DFT results

r2SCAN+rVV10 run on Hf5Sn4 in P6_3/mcm finished: photon-energy span of the hyperbolic band = 0.00 eV, CIELAB chroma = 5, L* = 76, a* (redness/greenness) = 1, CIELAB b* = 4, minimum ħω_p over polarizations = 2.54 eV
r2SCAN run on Zr3NbC4 in Cmmm finished: photon-energy span of the hyperbolic band = 0.00 eV, CIELAB chroma = 1, L* = 70, a* (redness/greenness) = -1, CIELAB b* = -1, minimum ħω_p over polarizations = 4.99 eV
r2SCAN run on C9Zr10 in C2/c finished: photon-energy span of the hyperbolic band = 0.00 eV, CIELAB chroma = 3, L* = 71.8, a* (redness/greenness) = 0.00, CIELAB b* = 3, minimum ħω_p over polarizations = 2.05 eV
r2SCAN run on LiNiZn3 in Cmcm finished: photon-energy span of the hyperbolic band = 0.00 eV, CIELAB chroma = 7, L* = 77.7, a* (redness/greenness) = 6, CIELAB b* = -3, minimum ħω_p over polarizations = 6.47 eV
r2SCAN run on Cr2CuS4 in Fd-3m finished: photon-energy span of the hyperbolic band = 0.00 eV, minimum ħω_p over polarizations = 1.71 eV, intermediate-to-maximum principal plasma frequency ratio = 1, plasmonic quality factor −ε_1/ε_2 at 633 nm = 0.00, reflectance contrast between polarisations at 633 nm = 0 points
r2SCAN run on Li2Pr2Cu15 in R-3m finished: photon-energy span of the hyperbolic band = 0.00 eV, CIELAB chroma = 6, L* = 83.1, a* (redness/greenness) = 1, CIELAB b* = 6, minimum ħω_p over polarizations = 3.04 eV
r2SCAN run on MAX-phase InNZr2 finished: photon-energy span of the hyperbolic band = 0.00 eV, CIELAB chroma = 3, L* = 79, a* (redness/greenness) = -3, CIELAB b* = 2, minimum ħω_p over polarizations = 3.61 eV
r2SCAN run on CoNb4Si in P4/mcc finished: photon-energy span of the hyperbolic band = 0.00 eV, CIELAB chroma = 3, L* = 81.3, a* (redness/greenness) = -1, CIELAB b* = 3, minimum ħω_p over polarizations = 2.53 eV
r2SCAN run on LaPdSn in P-62m finished: photon-energy span of the hyperbolic band = 0.00 eV, CIELAB chroma = 4, L* = 77, a* (redness/greenness) = 1, CIELAB b* = 3, minimum ħω_p over polarizations = 1.67 eV
r2SCAN run on ThRu2Ge2 in I4/mmm finished: photon-energy span of the hyperbolic band = 0.00 eV, CIELAB chroma = 3, L* = 73, a* (redness/greenness) = -1, CIELAB b* = 3, minimum ħω_p over polarizations = 3.33 eV
r2SCAN run on Mo5Ta3 in Immm finished: photon-energy span of the hyperbolic band = 0.00 eV, CIELAB chroma = 2, L* = 80, a* (redness/greenness) = 2, CIELAB b* = 0.0, minimum ħω_p over polarizations = 5.80 eV
r2SCAN run on MoO6Rh2 in P4_2/mnm finished: photon-energy span of the hyperbolic band = 0.00 eV, CIELAB chroma = 14, L* = 70, a* (redness/greenness) = 5, CIELAB b* = 13, solar absorptance of a flat surface = 60 %
r2SCAN run on C2TiV in R-3m finished: photon-energy span of the hyperbolic band = 0.00 eV, CIELAB chroma = 7, L* = 74, a* (redness/greenness) = 0.00, CIELAB b* = -7, minimum ħω_p over polarizations = 4.78 eV
r2SCAN run on C3Mo2Zr2 in C2/m finished: photon-energy span of the hyperbolic band = 0.00 eV, CIELAB chroma = 5, L* = 76.8, a* (redness/greenness) = -1, CIELAB b* = 5, minimum ħω_p over polarizations = 3.61 eV
r2SCAN run on In3Se4 in R-3m finished: photon-energy span of the hyperbolic band = 0.74 eV, CIELAB chroma = 6, L* = 63, a* (redness/greenness) = -4, CIELAB b* = -5, minimum ħω_p over polarizations = 1.32 eV
r2SCAN+rVV10 run on BiSbSr in Cmcm finished: photon-energy span of the hyperbolic band = 0.70 eV, CIELAB chroma = 10, L* = 77, a* (redness/greenness) = 5, CIELAB b* = 8, minimum ħω_p over polarizations = 1.21 eV
r2SCAN run on Mn4NbTi5 in P4/mmm finished: photon-energy span of the hyperbolic band = 0.00 eV, CIELAB chroma = 3, L* = 76, a* (redness/greenness) = 3, CIELAB b* = -2, minimum ħω_p over polarizations = 1.56 eV
r2SCAN run on MnGaAl in Amm2 finished: photon-energy span of the hyperbolic band = 0.00 eV, CIELAB chroma = 3, L* = 70.5, a* (redness/greenness) = -1, CIELAB b* = -3, minimum ħω_p over polarizations = 2.01 eV
r2SCAN+rVV10 run on Ta8W in I4/mmm finished: photon-energy span of the hyperbolic band = 0.00 eV, CIELAB chroma = 4, L* = 71, a* (redness/greenness) = 4, CIELAB b* = -1, minimum ħω_p over polarizations = 6.28 eV
r2SCAN+rVV10 run on Ni4P2Ta in P4_2/mnm finished: photon-energy span of the hyperbolic band = 0.00 eV, CIELAB chroma = 4, L* = 74, a* (redness/greenness) = 1, CIELAB b* = 4, minimum ħω_p over polarizations = 2.72 eV
r2SCAN+rVV10 run on orthorhombic GeNi in Pnma finished: photon-energy span of the hyperbolic band = 0.00 eV, CIELAB chroma = 6, L* = 79, a* (redness/greenness) = 0.00, CIELAB b* = 6, minimum ħω_p over polarizations = 4.66 eV
r2SCAN run on Sc5Sb4S in I4/m finished: photon-energy span of the hyperbolic band = 0.00 eV, CIELAB chroma = 0.0, L* = 71, a* (redness/greenness) = 0.00, CIELAB b* = 0.0, minimum ħω_p over polarizations = 3.08 eV
r2SCAN run on AsMnNi in Pnma finished: photon-energy span of the hyperbolic band = 0.00 eV, CIELAB chroma = 3, L* = 75, a* (redness/greenness) = -2, CIELAB b* = 2, minimum ħω_p over polarizations = 2.42 eV
r2SCAN+rVV10 run on In2La5 in Ibam finished: photon-energy span of the hyperbolic band = 0.00 eV, CIELAB chroma = 1, L* = 83, a* (redness/greenness) = -1, CIELAB b* = 1, minimum ħω_p over polarizations = 1.87 eV